Calculations on the reaction Ru(CH2CHCHCH2)(PhEt)* → Ru(cyclo[C(CHCH3)CHCHCHCHCH])(CH2CHCHCH2)* + H* on Ru(0001) precovered with 7.5 H per nm² (1.59 nm² cell, PhEt: ethylbenzene) with harmonic transition-state theory on r2SCAN+rVV10//rev-vdW-DF2 (remark: the same calculation in rev-vdW-DF2 missed its lab check on clean surfaces' barriers; may be too fast, as any rise to the separated fragments isn't counted) yield a log10 of the forward rate constant in s⁻¹ at 200 °C of 10.0, a log10 of the forward rate constant in s⁻¹ at 300 °C of 10.4, a log10 of the forward rate constant in s⁻¹ at 400 °C of 10.8 and a log10 of the reactive sticking probability at 300 °C, assuming no blocking by the layer of 0.0.
Calculations on carbon substituting for gallium in corundum-type Ga$_2$O$_3$ (1E20 defects/cm3 of charge +1, C relaxes away from the ideal site, no phonon scattering by carriers, direction-averaged) with r2SCAN + T-matrix and Boltzmann transport (remark: this method missed its lab check on dopants that give free carriers; the defect's scattering is probably a little low) yield a phonon heat conductivity at a temperature of 200 K of 19.9 W/(m K), a phonon heat conductivity at a temperature of 400 K of 10.0 W/(m K) and a phonon heat conductivity at a temperature of 600 K of 6.84 W/(m K).
With ωB97X-D3(BJ), we obtain for gaseous HNCO⁻ (doublet, anion of: isocyanic acid) (remark: the ion is at best metastable) an O Hirshfeld charge of -0.41 e, a C Hirshfeld charge of -0.16 e, a net charge on the NH group from Hirshfeld population analysis of -0.43 e, a Hirshfeld spin on O of 0.23, a Hirshfeld spin on C of 0.57 and an unpaired spin population on the NH group from Hirshfeld analysis of 0.20.
With scalar-relativistic r2SCAN, we obtain for an isolated pair of neutral Na and I atoms (lowest electronic state found, relative to the separate atoms) (remark: not checked against measurements) a V(r = 1.8 Å) of 3.214 eV, a V(r = 2 Å) of -0.289 eV and a V(r = 2.2 Å) of -2.121 eV.